DFT results

## Ca$_3$TaN$_3$ (#63)
rVV10 results
calculated smallest direct gap: 0.832 eV

## Rb$_4$H$_4$TeS$_3$ (#1), cell parameters taken from K$_4$H$_4$TeS$_3$
HSE results
calculated smallest direct gap: 2.206 eV